DFT results

compound & symmetry & case & method & remark & result \\
\hline
BaCuO2 & Cmcm & - & r2SCAN linear response & - & width of the magnon spectrum calculated by linear response 459 meV; Curie-Weiss temperature from linear response -354 K; Néel temperature in the mean-field approximation (linear response) 450 K \\
monoclinic Sr$_{2}$LaSi & P2$_{1}$/c, monoclinic & - & r2SCAN & the magnetic order is undecided & largest atom-resolved magnetic moment 0.17 μ_B; μ_0M_s 0.00 T; magnitude of the spin polarization at the Fermi level 0.00 %; E(lowest non-FM order) − E(FM) -3 meV per magnetic atom \\
Li2Si2O5·10H2O & C2 & - & r2SCAN+rVV10 & - & magnetic moment 0.0 μB per atom \\
orthorhombic Cu$_{3}$MgO$_{4}$ & Pmm2, orthorhombic & - & r2SCAN+U & - & atomic volume 10 Å^3/atom \\
cubic Mg$_{4}$CoNi & F$\bar{4}$3m, cubic & - & r2SCAN & - & magnetic moment 0.2 μB per atom \\
orthorhombic K$_{2}$BaTe$_{2}$ & Cmc2$_{1}$, orthorhombic & - & r2SCAN+rVV10 & - & rigidity modulus 14 GPa; E-modulus 34 GPa \\
K3AsTeS3 & Pnma & start: r²SCAN & GW (G0W0@r2SCAN) & - & computed band gap 3.8 eV \\
trigonal ZrNb$_{3}$Fe$_{6}$Ga$_{2}$ & P3m1, trigonal & - & r2SCAN & - & ΔH$_{f}$ -0.2 eV per atom \\
tetragonal Fe$_{9}$Be$_{9}$AlSi$_{8}$ & I4mm, tetragonal & - & r2SCAN & - & ΔH$_{f}$ -0.2 eV per atom \\
tetragonal Pb$_{3}$Cu$_{8}$O$_{16}$ & P$\bar{4}$, tetragonal & - & r2SCAN & - & compression modulus 108 GPa \\
hexagonal Mn$_{2}$Ni$_{2}$SiAs & P$\bar{6}$, hexagonal & - & r2SCAN & - & atomic volume 13 Å^3/atom \\
tetragonal Ti$_{2}$Co$_{2}$In & P4/mbm, tetragonal & - & r2SCAN & - & atomic volume 15 Å^3/atom \\
monoclinic KCr$_{3}$O$_{8}$ & C2/m, monoclinic & - & r2SCAN+U & - & ρ 3.02 g/cm³; energy above the lowest-energy combination of other phases -24 meV per atom \\
monoclinic Pb2TiReO6 & C2/m, no. 12 & - & HSE06 & - & largest atom-resolved magnetic moment 1.36 μ_B; μ_0M_s 0.00 T; E(lowest non-FM order) − E(FM) -104 meV per magnetic atom \\
monoclinic CoNi$_{3}$Si$_{2}$ & P2$_{1}$/m, monoclinic & - & r2SCAN & - & ΔH$_{f}$ -0.5 eV per atom \\
tetragonal YMnO$_{4}$ & I4$_{1}$/amd, tetragonal & - & r2SCAN & - & atomic volume 13 Å^3/atom \\
monoclinic Ag$_{2}$ZnSb & P2/m, monoclinic & - & r2SCAN+rVV10 & - & ΔH$_{f}$ 0.0 eV per atom \\
NaRh2NbO6 & R-3 & no spin & r2SCAN & - & ρ 5.93 g/cm³; cohesive energy (E$_{coh}$) 5.32 eV per atom \\
tetragonal Pt$_{2}$CuAl & I4/mmm, tetragonal & - & r2SCAN & - & magnetic moment 0.0 μB per atom \\
AgMnFeO4 & P2/c & - & r2SCAN+U & - & atomic volume 13 Å^3/atom \\
monoclinic FePdSb$_{4}$ & P2$_{1}$/c, monoclinic & - & r2SCAN+rVV10 & - & ρ 8.02 g/cm³; energy above the lowest-energy combination of other phases 91 meV per atom; cohesive energy (E$_{coh}$) 3.52 eV per atom; density of states at the Fermi level 0.34 per eV per atom \\
trigonal TiCoNi$_{2}$Sb$_{4}$ & P$\bar{3}$m1, trigonal & - & r2SCAN+rVV10 & the magnetic order is undecided & largest atom-resolved magnetic moment 0.33 μ_B; μ_0M_s 0.00 T; magnitude of the spin polarization at the Fermi level 0.00 %; E(lowest non-FM order) − E(FM) -2 meV per magnetic atom \\
hexagonal ScFeGe & P$\bar{6}$2m, hexagonal & no spin & r2SCAN & - & computed band gap 0.0 eV \\
Ti2Co3RhIn2 & P4/nmm & - & PBEsol & - & atomic volume 14 Å^3/atom \\
Ac3MgAgAs4 & R3m & - & r2SCAN+rVV10 & - & ΔH$_{f}$ -1.3 eV per atom \\
triclinic CdGaAsO & P1, triclinic & - & r2SCAN+rVV10 & - & atomic volume 18 Å^3/atom \\
cubic YMgCu$_{4}$ & F$\bar{4}$3m, cubic & compare: mixture & BEEF-vdW against the same mixture relaxed again & - & BEEF-vdW decomposition energy ΔE$_{d}$ (compound minus competing-phase mixture) -29 meV per atom \\
rhombohedral Mg$_{2}$MnSnO$_{6}$ & R$\bar{3}$, rhombohedral & - & r2SCAN+U+rVV10 & - & atomic volume 10 Å^3/atom \\
trigonal Fe$_{4}$Al$_{2}$O$_{9}$ & P$\bar{3}$c1, trigonal & (0001) surface & r2SCAN & - & surface energy σ 1.3 J m⁻² \\
tetragonal ThFeC & P4$_{2}$/mmc, tetragonal & - & r2SCAN & - & rigidity modulus 58 GPa; E-modulus 152 GPa \\
rhombohedral BeW$_{2}$CN$_{2}$ & R3m, rhombohedral & - & r2SCAN & - & ΔH$_{f}$ -0.6 eV per atom \\
cubic Fe$_{3}$Au & Pm$\bar{3}$n, cubic & double counting: fixed, bands: r2scan, kelvin: 600 & r2SCAN+DMFT at 600 K with a fixed double counting & - & magnetic-ion character at the poorer band edge in DMFT, set to 0 if gapless or if a wide band determines the gap 0.00 %; mean persistent Fe moment (DMFT) 2.29 μ_B \\